Within MS0, MoTa2Nb4 in C2/m (at 9 GPa) is found to have a density of states within about 0.2 eV of the Fermi level of 1.066 states/eV per atom. Within WC, CdIn8 in I4/mmm (at 2 GPa) is found to have a density of states within about 0.2 eV of the Fermi level of 0.425 states/eV per atom. Within OFR2, AuPd3 in Cmmm is found to have a density of states within about 0.2 eV of the Fermi level of 1.464 states/eV per atom and a mean Fermi velocity of 2.741 10⁵ m/s. Within r²SCAN, CdHg4Se2Te3 in C2/m (at 6 GPa) is found to have a density of states within about 0.2 eV of the Fermi level of 0.435 states/eV per atom. Within PBEsol, SrLi2InGe in I4mm is found to have a density of states within about 0.2 eV of the Fermi level of 0.475 states/eV per atom. Within vdW-DF2, ZrW2NbC4 in C2/m is found to have a density of states within about 0.2 eV of the Fermi level of 0.293 states/eV per atom. Within HSE06, NiAg4 in Immm (on the lattice of AuAg4) is found to have a density of states within about 0.2 eV of the Fermi level of 0.331 states/eV per atom. NiSi in Pmmn (+1.2% shear strain between [100] and [001]) was studied in vdW-DF-cx, where its density of states within about 0.2 eV of the Fermi level equals 0.276 states/eV per atom and its mean Fermi velocity equals 5.862 10⁵ m/s. Within r2SCAN+rVV10, RuNi2Al3 in P-3m1 is found to have a density of states within about 0.2 eV of the Fermi level of 0.487 states/eV per atom. Ru4AuGa5 in P4/mmm was studied in PBEsol, where its density of states within about 0.2 eV of the Fermi level equals 0.570 states/eV per atom, its shear modulus (Hill average) equals 67.15 GPa, its Young's modulus (Hill average) equals 181.1 GPa, its elastic constant C11 equals 292.0 GPa, its elastic constant C12 equals 163.2 GPa and its elastic constant C13 equals 148.7 GPa. Within r²SCAN, Ba2FePtO6 in Fm-3m (+0.8% biaxial strain in the (110) plane) is found to have a density of states within about 0.2 eV of the Fermi level of 0.339 states/eV per atom, a spin polarisation near the Fermi level of -92.56 %, a largest spin moment on one atom of 3.961 μB, an energy relative to the unstrained cell of 1.349 meV/atom and a mean in-plane stress, positive in tension of 2.346 GPa. Within PBEsol, Ti4Mn3Fe in P4/mmm (+1% biaxial strain in the (100) plane) is found to have a density of states within about 0.2 eV of the Fermi level of 0.925 states/eV per atom, an energy relative to the unstrained cell of 2.801 meV/atom and a mean in-plane stress, positive in tension of 3.801 GPa. Within PBEsol, MnNi6Zn in P-6m2 (-3.6% uniaxial strain along [1-100], other dimensions held) is found to have a density of states within about 0.2 eV of the Fermi level of 1.085 states/eV per atom, a spin polarisation near the Fermi level of -24.48 %, a largest spin moment on one atom of 2.891 μB and a uniaxial stress, positive in tension of -13.15 GPa. Within AM05, PdNi3Au3In3 in P3m1 (-2.4% biaxial strain in the (0001) plane, other dimensions held) is found to have a density of states within about 0.2 eV of the Fermi level of 0.508 states/eV per atom. Within r2SCAN+rVV10, MgSc2O in R-3m is found to have a density of states within about 0.2 eV of the Fermi level of 0.595 states/eV per atom and a mean Fermi velocity of 2.922 10⁵ m/s. Within optPBE-vdW, Hf2CBi in P63/mmc is found to have a density of states within about 0.2 eV of the Fermi level of 0.453 states/eV per atom. Within r²SCAN, BaAuP in I-4m2 is found to have a density of states within about 0.2 eV of the Fermi level of 0.117 states/eV per atom, a shear modulus (Hill average) of 29.79 GPa, a Young's modulus (Hill average) of 77.06 GPa, an elastic constant C11 of 100.8 GPa, an elastic constant C12 of 44.81 GPa and an elastic constant C13 of 35.69 GPa. Within MS1, In2Al2NAs3 in Pmm2 is found to have a density of states within about 0.2 eV of the Fermi level of 0.025 states/eV per atom. Y3N2 in R-3m was studied in r2SCAN+rVV10, where its density of states within about 0.2 eV of the Fermi level equals 0.574 states/eV per atom. LiScZrCoCu2Al3 in Pm was studied in PBEsol, where its density of states within about 0.2 eV of the Fermi level equals 0.764 states/eV per atom. Within r²SCAN, Pt3Ag7 in C2/m (+1.5% biaxial strain in the (001) plane, other dimensions held) is found to have a density of states within about 0.2 eV of the Fermi level of 0.325 states/eV per atom, an energy relative to the unstrained cell of 6.853 meV/atom and a mean in-plane stress, positive in tension of 4.291 GPa. Cr7Ge in Pm-3 (-2% biaxial strain in the (111) plane) was studied in r²SCAN, where its density of states within about 0.2 eV of the Fermi level equals 0.765 states/eV per atom, its energy relative to the unstrained cell equals 11.08 meV/atom and its mean in-plane stress, positive in tension equals -7.743 GPa. Within r²SCAN, BaRhCoSn2 in P4/nmm (on the lattice of BaRhIrSn2) (remark: doubtful) is found to have a density of states within about 0.2 eV of the Fermi level of 0.868 states/eV per atom. Mo2IrPt5 in Amm2 (-2% biaxial strain in the (001) plane) was studied in SOGGA, where its density of states within about 0.2 eV of the Fermi level equals 0.881 states/eV per atom, its energy relative to the unstrained cell equals 21.35 meV/atom and its mean in-plane stress, positive in tension equals -11.72 GPa. Cr4Zn2CAs in P-3m1 was studied in TM, where its density of states within about 0.2 eV of the Fermi level equals 0.895 states/eV per atom, its spin polarisation near the Fermi level equals 7.65 % and its largest spin moment on one atom equals 0.550 μB. CaAu4Sb2 in R-3m was studied in HSE06, where its density of states within about 0.2 eV of the Fermi level equals 0.151 states/eV per atom. Within optB88-vdW, In5P2Sb3 in Immm (+1.12% shear strain between [100] and [001]) is found to have a density of states within about 0.2 eV of the Fermi level of 0.562 states/eV per atom. Ti2Ni2Zn3 in C2/m was studied in PBEsol, where its density of states within about 0.2 eV of the Fermi level equals 0.665 states/eV per atom. Within r²SCAN, Ti4WCu3 in P4/mmm is found to have a density of states within about 0.2 eV of the Fermi level of 0.770 states/eV per atom, a spin polarisation near the Fermi level of 2.28 % and a largest spin moment on one atom of 0.771 μB. Within HSE06, V7Ir in Im-3m is found to have a density of states within about 0.2 eV of the Fermi level of 0.948 states/eV per atom. Within vdW-DF2, NbCu3 in Fm-3m is found to have a density of states within about 0.2 eV of the Fermi level of 0.351 states/eV per atom and a mean Fermi velocity of 4.136 10⁵ m/s. Within AM05, La4O3 in I4/mmm (-1% biaxial strain in the (001) plane) is found to have a density of states within about 0.2 eV of the Fermi level of 0.636 states/eV per atom.